When CoSn(BO3)2 (R-3) is calculated with r2SCAN+U, the G-modulus is 82.3 GPa, the Young's modulus of elasticity is 213 GPa, the Poisson's ratio is 0.29, the density is 5.08 g/cm^3, the hydrostatic bulk modulus is 162 GPa and the universal anisotropy index A^U is 0.75.

We ran r2SCAN on BaSrF4 (R-3m) and found that its E(VB) − E(VB−1) is 0.00 eV.

We ran r2SCAN on Bi2CrO6 (P42/mnm) and found that its D(EF) is 0.11 per eV per atom.

When Ni5Al3Ge2 (Cmcm) is calculated with r2SCAN, the average Bader volume of Ni is 15.4 Å3, the average Bader volume of Al is 6.6 Å3 and the average Bader volume of Ge is 14.9 Å3.